Calculated properties

formula	space group	system	theory	result
PuCl3	P63/m	+4.5% biaxial strain in the (0001) plane, other dimensions held	HSE06	largest local magnetic moment (spin contribution) 4.796 μ_B
MnSrCs2Br6	P-3m1	-	MGGAC	largest local magnetic moment (spin contribution) 4.586 μ_B
SnMnAg2Se4	I-42m	on the lattice of Ag2CdSnSe4	HISS	largest local magnetic moment (spin contribution) 4.639 μ_B
RuK2ClBr5	I4mm	-	HSE06	largest local magnetic moment (spin contribution) 1.540 μ_B
InMnAgS3	P1	+2% biaxial strain in the (001) plane	N12	largest local magnetic moment (spin contribution) 3.994 μ_B; strain energy per atom 4.410 meV atom⁻¹; average in-plane stress (σxx + σyy)/2 (tensile > 0) 1.740 GPa
NaGdSe2	R-3m	-2.4% biaxial strain in the (0001) plane	r2SCAN	largest local magnetic moment (spin contribution) 7.019 μ_B; strain energy per atom 9.772 meV atom⁻¹; average in-plane stress (σxx + σyy)/2 (tensile > 0) -2.575 GPa
Ga2CoSe4	I-42m	-	rev-vdW-DF2+U+SOC	largest local magnetic moment (spin contribution) 2.519 μ_B; largest magnitude of the atomic orbital moment μL 0.171 μ_B
WNiF6	R-3	-	r2SCAN	largest local magnetic moment (spin contribution) 1.683 μ_B